[HSE] Na₃PtRh₃O₈ (R3̄m): calculated least direct gap = 3.18 eV, calculated band gap with spin-orbit coupling = 3.20 eV, calculated least direct gap with spin-orbit coupling = 3.23 eV
[HSE] LiLaNp₂O₈ (Cmmm): calculated least direct gap = 3.38 eV
[r2SCAN+rVV10] YAt2Br (C2/m): calculated least direct gap = 2.61 eV, calculated band gap with spin-orbit coupling = 2.07 eV, calculated least direct gap with spin-orbit coupling = 2.11 eV
[HSE] Tl₂CuZnF₆ (I4/mmm): calculated least direct gap = 3.63 eV, calculated band gap with spin-orbit coupling = 3.62 eV
[HSE] AgAlSi₂O₆ (C2/c): calculated least direct gap = 4.49 eV, calculated band gap with spin-orbit coupling = 4.15 eV
[HSE] Rb₂KH₃ (Immm): calculated least direct gap = 4.05 eV, calculated band gap with spin-orbit coupling = 4.05 eV
[HSE] Fr₂Ga₂As₂O (C2/m): calculated least direct gap = 1.63 eV, calculated band gap with spin-orbit coupling = 1.48 eV, calculated least direct gap with spin-orbit coupling = 1.52 eV
[HSE] Ca₃Ge(SO₄)₂(OH)₆·3H₂O (P6₃/mmc): calculated least direct gap = 6.78 eV, calculated band gap with spin-orbit coupling = 6.78 eV
[HSE] CsYHgSe3 (Cmcm): calculated least direct gap = 2.36 eV, calculated band gap with spin-orbit coupling = 2.26 eV, calculated least direct gap with spin-orbit coupling = 2.26 eV; vs measured: band gap = 2.54 eV (orthorhombic, single crystal, (001) face, measured on (001) crystal face)
[HSE] Cu3Al2(SeO3)6 (P21/c): calculated least direct gap = 3.18 eV
[HSE] RaFe₂Se₄ (I4/m): calculated least direct gap = 2.22 eV, calculated band gap with spin-orbit coupling = 1.84 eV
[HSE] K2HgGeSe4 (I-42m): calculated least direct gap = 2.43 eV, calculated band gap with spin-orbit coupling = 2.25 eV, calculated least direct gap with spin-orbit coupling = 2.42 eV